| Formula | Symmetry | Functional | Result |
|---|---|---|---|
| Zr₃NiIrPdAl₃ | P-6 | r2SCAN meta-GGA | single-crystal elastic constant C11 243 GPa; single-crystal elastic constant C12 92.7 GPa; single-crystal elastic constant C13 133 GPa; single-crystal elastic constant C33 192 GPa; single-crystal elastic constant C44 94.2 GPa |
| C10H13AgO2S2 | P-1 | r2SCAN+rVV10 | single-crystal elastic constant C24 -1.0 GPa; single-crystal elastic constant C25 0.4 GPa; single-crystal elastic constant C26 0.9 GPa; single-crystal elastic constant C34 8.3 GPa; single-crystal elastic constant C35 -0.8 GPa; single-crystal elastic constant C36 -0.6 GPa |
| C₉H₁₀Br₂N₂O₃ | P-1 | r2SCAN+rVV10 | single-crystal elastic constant C45 1.3 GPa; single-crystal elastic constant C46 1.3 GPa; single-crystal elastic constant C56 1.0 GPa |
| Y2Ni3AlGe4 | P-4m2 | r2SCAN meta-GGA | single-crystal elastic constant C11 195 GPa; single-crystal elastic constant C12 58.3 GPa; single-crystal elastic constant C13 105 GPa; single-crystal elastic constant C33 177 GPa; single-crystal elastic constant C44 58.9 GPa; single-crystal elastic constant C66 54.8 GPa |
| Ba₂Zn₂Ga₃ | C2/m | r2SCAN meta-GGA | single-crystal elastic constant C46 2.4 GPa |
| Hf₃TaRu₄ | P4/mmm | r2SCAN meta-GGA | single-crystal elastic constant C11 361 GPa; single-crystal elastic constant C12 161 GPa; single-crystal elastic constant C13 144 GPa; single-crystal elastic constant C33 378 GPa; single-crystal elastic constant C44 87.2 GPa; single-crystal elastic constant C66 87.6 GPa |
| AuCl₂ | P-1 | r2SCAN+rVV10 | single-crystal elastic constant C44 5.2 GPa; single-crystal elastic constant C55 8.7 GPa; single-crystal elastic constant C66 1.9 GPa; single-crystal elastic constant C14 -3.2 GPa; single-crystal elastic constant C15 -2.4 GPa; single-crystal elastic constant C16 1.4 GPa |
| MgHgSe₂ | Cm | r2SCAN+rVV10 | single-crystal elastic constant C44 19.5 GPa; single-crystal elastic constant C55 15.5 GPa; single-crystal elastic constant C66 10.9 GPa; single-crystal elastic constant C15 2.4 GPa; single-crystal elastic constant C25 5.4 GPa; single-crystal elastic constant C35 -7.9 GPa |
| BaCu₂Al₉ | I4₁/amd | r2SCAN meta-GGA | single-crystal elastic constant C11 124 GPa; single-crystal elastic constant C12 65.1 GPa; single-crystal elastic constant C13 52.9 GPa; single-crystal elastic constant C33 108 GPa; single-crystal elastic constant C44 36.6 GPa; single-crystal elastic constant C66 50.7 GPa |
| CaSb₂S₄ | C2 | r2SCAN+rVV10 | single-crystal elastic constant C44 1.5 GPa; single-crystal elastic constant C55 25.5 GPa; single-crystal elastic constant C66 5.3 GPa; single-crystal elastic constant C15 1.8 GPa; single-crystal elastic constant C25 0.5 GPa; single-crystal elastic constant C35 2.3 GPa |
| InVF₄ | C2/c | r2SCAN+U | single-crystal elastic constant C46 -4.9 GPa |
| meisserite (Na₅UO₂(HSO₄)(SO₄)₃·H₂O) | - | r2SCAN meta-GGA | single-crystal elastic constant C11 50.1 GPa; single-crystal elastic constant C12 21.8 GPa; single-crystal elastic constant C13 24.9 GPa; single-crystal elastic constant C22 72.7 GPa; single-crystal elastic constant C23 22.2 GPa; single-crystal elastic constant C33 85.5 GPa |
| NdFeSi₂ | Cmcm | r2SCAN meta-GGA | single-crystal elastic constant C44 78.7 GPa; single-crystal elastic constant C55 84.2 GPa; single-crystal elastic constant C66 80.8 GPa |
| CsHoZnTe₃ | Cmcm | r2SCAN+rVV10 | single-crystal elastic constant C44 8.2 GPa; single-crystal elastic constant C55 18.6 GPa; single-crystal elastic constant C66 15.7 GPa |
| Y₃Sc₂S₇ | C2/m | r2SCAN meta-GGA | single-crystal elastic constant C44 38.4 GPa; single-crystal elastic constant C55 38.9 GPa; single-crystal elastic constant C66 63.2 GPa; single-crystal elastic constant C15 -3.8 GPa; single-crystal elastic constant C25 -1.3 GPa; single-crystal elastic constant C35 2.0 GPa |
| Sr₂MgGa₂As₄ | C2/m | r2SCAN meta-GGA | single-crystal elastic constant C11 79.4 GPa; single-crystal elastic constant C12 22.2 GPa; single-crystal elastic constant C13 29.2 GPa; single-crystal elastic constant C22 121 GPa; single-crystal elastic constant C23 27.3 GPa; single-crystal elastic constant C33 102 GPa |